Calculated properties

When the gas-phase reaction Al(CH3CH(CH2)CH3)2Cp → Al(CH3CH(CH2)CH3)Cp + CH3CH(CH2)CH3 is calculated with ωB97M(2)//PBE0-D3(BJ) (remark: not checked against measurements), the ΔH_rxn at 298 K is 314.6 kJ/mol.